First-principles data

| Compound | Case | Theory | Remark | Nuclear quadrupole coupling constant C_Q of ¹⁷O [MHz] | Quadrupolar asymmetry parameter η$_{Q}$ |
|---|---|---|---|---|---|
| amorphous InGaZnO4 | O atom (bonded to 1 Ga and 2 Zn; to 1 Ga and 3 Zn without the defect; 2.81 Å from the defect) at an O vacancy holding two H (charge 0; as two H on metals; the missing O was bonded to 3 In and 1 Zn; nearest metals In at 2.1 Å, In at 2.3 Å, Zn at 2.3 Å, In at 2.4 Å and Zn at 2.9 Å) | r2SCAN | such values missed their lab check; a learned potential made the glass; includes a lasting rearrangement of the glass | 4.21 | 0.83 |